Computed values

r2SCAN meta-GGA predicts that (11-20) cleavage of TaLiO3 (R3c) (LiNbO3-type structure, a cut that shares one atomic plane's atoms between the two sides, with Li and Ta outermost on both sides) (remark: not checked against measurements; may depend on the slab's thickness; the slab may have begun to change phase, so it may depend on the thickness) has a relaxed cleavage energy (sum over both faces, 1×1 cell) of 2.87 J m⁻².
DFT-LDA gives tetragonal Hf0.5Zr0.5O2:Sc,W (P42/nmc, 6.25% Sc and 3.12% W relative to all cations) (stress-free, one quasi-random Zr15Hf14Sc2WO64 cell) (remark: not checked against measurements) a shortest axis of the pseudocubic unit cell of 5.013 Å, a middle pseudocubic lattice parameter of 5.016 Å and a longest pseudocubic axis of 5.104 Å.